Computed values

* P42/nmc-phase Hf0.5Zr0.5O2 with 3.12% Ge cation substitution and uncompensated vacancies on 1.56% of the O sites, fully relaxed, single Zr16Hf15GeO63 SQS: LDA (remark: not checked against measurements) short lattice constant of the pseudocubic cell 5.017 Å, bpc (apc ≤ bpc ≤ cpc) 5.020 Å, longest pseudocubic lattice constant 5.099 Å
* diamond-cubic Ge (Fd-3m), interstitial Mg, charge +2, no free-carrier scattering: HSE06 (partly with r²SCAN force constants) + T-matrix and Boltzmann transport (remark: the same calculation in r2SCAN missed its lab check on dopants that give free carriers) 300 K lattice thermal conductivity at a defect density of 1E17 cm-3 66.5 W/m·K, kL (300 K, defect conc. 1e18 cm⁻³) 66.2 W/m·K, kL (300 K, defect conc. 1e19 cm⁻³) 64.2 W/m·K, κL at 300 K with 1 × 10²⁰ defects/cm³ 53.2 W/m·K, phonon thermal conductivity at 300 K and a defect density of 1 × 10²¹ cm⁻³ 33.6 W/m·K
* Na2In (C222_1), r2SCAN cell and atomic positions, with b > c > a: GGA-PBEsol (remark: its Fermi surface is small, so slight doping could change this greatly) Sharvin conductance per unit area through the (111) plane 0.0442 ×10¹⁵ S/m²
* reactant-side complex (gas-phase ligand exchange, RhCl3 + Al(C2H5)3 → Rh(C2H5)Cl2 + Al(C2H5)2Cl), singlet spin state: ωB97X-D3(BJ) Rh–Al bond length (additional bond between the reactants) 2.33 Å, order of the additional rhodium-aluminum bond between the two reacting species from Mayer analysis 0.57, Rh–C bond length (additional bond between the reactants) 2.33 Å, order of the additional rhodium-carbon bond between the two reacting species from Mayer analysis 0.42, Hirshfeld charge of the first reactant fragment -0.36 e
* the reaction Ti(NH2)I2* → Ti(NH)I2* + H* on N/Ti-terminated TiN(100): rev-vdW-DF2 (remark: this method puts whole depositions too far uphill) reaction energy E_rxn, non-interacting separate adsorbates 0.40 eV
* neutral Zn atom interacting with a second neutral Zn atom in vacuum, lowest state found, head-on (180° c.m. scattering), c.m. energies: scalar-relativistic CCSD(T) (remark: not checked against measurements) internuclear separation at closest approach for E = 1 eV 2.160 Å, internuclear separation at closest approach for E = 3 eV 1.853 Å, internuclear separation at closest approach for E = 10 eV 1.534 Å, internuclear separation at closest approach for E = 30 eV 1.265 Å, internuclear separation at closest approach for E = 100 eV 1.005 Å, internuclear separation at closest approach for E = 300 eV 0.781 Å
* reaction acac* → CH3C(CH)O* + CH3CO* on Ir(111), acac: acetylacetonate: harmonic transition-state theory on optB88-vdW//rev-vdW-DF2 (remark: the same calculation in rev-vdW-DF2 missed its lab check on barriers) log10(kf/s⁻¹) at 200 °C 9.3, log10(kf/s⁻¹) at 300 °C 10.0, log10(kf/s⁻¹) at 400 °C 10.4, log₁₀(k_−1/s⁻¹), reverse step, per site with θ = 1 for each reacting adsorbate, T = 300 °C 2.3
* V (Im-3m), (111) top surface, current along [10-1], single crystal with fully diffuse surfaces: r²SCAN + a Boltzmann size-effect model (remark: the mean free path is too short for Boltzmann transport to be reliable) ρ_film (5 nm, 295 K) 32.5 μΩ-cm, ρ_film (10 nm, 295 K) 30.9 μΩ-cm, ρ_film (20 nm, 295 K) 30.2 μΩ-cm
* monoclinic zirconium oxide (P2_1/c), (Cl_{O}–Vac_{O}) defect complex, lowest-energy structure taken separately for each charge: HSE (remark: the supercell may bias an open shell's anisotropy; its two charges lie on unlike sites or axes; a charge isn't stable at this strain; not checked against measurements) Fermi level above EV at which the stable charge state changes between +2 and +1, with -2% biaxial strain in the (001) plane 3.916 eV
* gas-phase ion-pair formation e⁻ + RhCp(PH3) → Rh(PH3)⁺ + Cp⁻ + e⁻: r²SCAN-D4//ωB97X-D3(BJ) (remark: not checked against measurements; a ground state's spin is unsure) thermodynamic threshold (T = 0 K) 8.23 eV
* the gas-phase dissociation IrMeCl2⁻ → IrCl2 + CH3⁻: ωB97M-V//ωB97X-D3(BJ) (remark: not checked against measurements) E_diss at 0 K 5.02 eV
* low-density a-InGaZnO4 model with ρ = 4.75 g·cm⁻³, O atom (neighbours Ga at 1.83 Å (which has 3 O), In at 2.03 Å (5 O), Zn at 2.10 Å (4 O); 3.14 Å from the defect) at an O vacancy (charge 0; the missing O was bonded to 1 In, 1 Ga and 1 Zn; nearest metals In at 1.6 Å, Ga at 1.7 Å, Zn at 1.8 Å, In at 3.7 Å and Zn at 4.0 Å): r²SCAN ΔSCF (remark: not checked against measurements; a learned potential made the glass) O 1s XPS binding energy shift vs. the mean over O atoms in the defect-free film -0.46 eV
* hcp elemental ruthenium (P6_3/mmc), Ti_{Ru} center: r²SCAN (remark: the same calculation in PBEsol missed its lab check) Ω_rel 1.8 Å^3, rate of change of formation energy with (001) in-plane biaxial tensile strain -32 meV/%, strain coefficient of the formation energy for uniaxial stress along [100], tension positive -12 meV/%
* amorphous Si3N4, surface groups: 4.3 NH2/nm² + 4.3 NH/nm², (2,4-dimethylpentadienyl)(ethylcyclopentadienyl)ruthenium adsorbed on a full inhibitor layer of acetic acid (bound by AcOH + NH2* → C2H3O2* + NH3; 4.3 per nm²), less one molecule per cell,, 1.16 nm² of surface per supercell: transition-state theory on optB88-vdW//r²SCAN+rVV10 (remark: not checked against measurements; one patch of a glass that a learned potential made; the slab has a lower form; with estimated vibrations) activation energy of non-dissociative desorption at 250 °C (Arrhenius) 1.15 eV, log10(k_des/s⁻¹) for molecular desorption at 150 °C 5.2, log10(k_des/s⁻¹) for molecular desorption at 250 °C 7.9, log10(k_des/s⁻¹) for molecular desorption at 350 °C 9.6
* pristine cobalt (0001) substrate, surface Co atom (bonded to 2 H and 9 Co; 0.1 Å above the adsorbate-free surface's top heavy atom) beside reacted CoCp2 (split into C10H8Co (on Co) and 2 × H (on Co)), at a coverage of 1.19/nm²: r²SCAN ΔSCF on r²SCAN+rVV10 geometries (remark: its lab check passed, but had no case like this; other products may be lower; about the mean of a spin-split line) XPS chemical shift of Co 2p3/2 from the substrate component -0.06 eV, Co 2p3/2 XPS shift due to initial-state effects, measured from the substrate's own peak -0.08 eV, final-state (screening) contribution to the Co 2p3/2 binding energy shift from the substrate line 0.02 eV
* Gd-doped polar orthorhombic Hf0.25Zr0.75O2 (Pca2₁) with Gd on 12.5% of cation sites and charge-compensating vacancies on 3.12% of O sites, fully relaxed, single Zr21Hf7Gd4O62 SQS: r²SCAN+rVV10 (remark: the polar phase is strongly distorted; a more distorted form of the stress-free polar phase is lower) O effective coordination number 3.3, average bond length of O 2.153 Å
* one Cs atom on a free-standing trigonal-prismatic (1H) TaS2 monolayer missing one S atom from its upper face: rev-vdW-DF2 (remark: the same calculation in r2SCAN+rVV10 missed its lab check) saddle-point energy for permeation relative to the free atom 5.00 eV, transition-state energy of through-layer migration, bulk cesium as reference 5.72 eV, energy at the top of the pass-through path measured from the adatom state on the pristine monolayer 8.61 eV
* gaseous HfF(NH3), name: amminefluorohafnium: ωB97M-V//ωB97X-D3(BJ) (remark: not checked against measurements; spin-contaminated) vertical ionisation energy (VIE) 5.88 eV, adiabatic ionization energy 5.86 eV
* O dangling bond (backed by two Hf) with Cl in place of the O near the interface of amorphous HfO2 on monolayer WSe2, a-HfO2 side of interface 1, d = 1.5 Å: HISS (remark: one site in one model; not checked against measurements) passivation reaction energy (negative if exothermic) exchanging atoms with Cl2 molecules and O2 molecules (Fermi level at mid-gap of monolayer WSe2) 1.52 eV
* amorphous oxide with a metal composition of In:Ga:Zn = 5:1:3, O atom (bonded to 3 In and 1 Zn; 2.56 Å from the defect) at an O vacancy (charge +2; the missing O was bonded to 3 In and 1 Ga; nearest metals In at 2.3 Å, In at 2.3 Å, Ga at 2.5 Å, In at 2.6 Å and In at 3.4 Å): r²SCAN (remark: not checked against measurements; a learned potential made the glass; without the cell's charged background, about 0.2 eV higher per unit of positive charge; with the core hole its sign may differ) initial-state O 1s core-level binding energy shift relative to the O average in the defect-free film 0.03 eV, O 1s BE shift (initial state only, same atom, defective minus pristine) 0.22 eV
* Nb7Ru6B8 (P6/m), r²SCAN geometry: r²SCAN Sharvin conductance per unit area through the (0001) plane 0.472 ×10¹⁵ S/m², Sharvin conductance per unit area through the (10-10) plane 0.218 ×10¹⁵ S/m², Sharvin conductance per unit area through the (11-20) plane 0.215 ×10¹⁵ S/m², Sharvin conductance per unit area through the (10-11) plane 0.452 ×10¹⁵ S/m²
* La2Au (Pnma), r2SCAN cell and atomic positions, with c > a > b: r²SCAN + Boltzmann transport with a constant mean free path (remark: this method missed its lab check; a component's sign depends on the scattering that is assumed; so anisotropic that a polycrystal's value can lie far from the mean) 295 K ordinary Hall coeff. (low field, B along a, − for electrons, + for holes) 1.19 ×10⁻¹⁰ m³/C, low-field ordinary Hall constant at 295 K for a field applied along the b direction (positive if hole-like) 6.06 ×10⁻¹⁰ m³/C, low-field ordinary Hall coefficient RH at 295 K for B ∥ c -0.472 ×10⁻¹⁰ m³/C, direction-averaged initial slope dρ_H/dB of the ordinary Hall resistivity at 295 K (negative if electron-like) 2.26 ×10⁻¹⁰ m³/C
* ionization of [Zr(C2H4NO2)(OH)3(H2O)] in water to its conjugate base [Zr(C2H4NO2)(OH)4]⁻ and H⁺, ligand, in any protonation state: glycinate: PBE0-D3(BJ)/SMD//B3LYP-D4 with 12 explicit outer waters (remark: the same calculation in ωB97M-V/SMD missed its lab check; the method's mean absolute error on like measurements is 2.2 log units) negative base-10 logarithm of the acid dissociation constant at 25 °C 7.0
* clean monoclinic HfO2(001), ordered monolayer of the phosphonic acid C12H11O3P (R-PO(OH)2 → RPO3H* + H*, R = biphenyl-4-yl, H* on a surface anion), surface density 2.53 molecules per nm², 2 in each cell: optB88-vdW on rev-vdW-DF2 geometries (remark: this kind of calculation missed its lab check; such changes were mostly too negative; protons moved, so the layer isn't quite the equation's product; includes a rearrangement of the surface) work function change upon coating (vacuum level shift, no band bending) -0.97 eV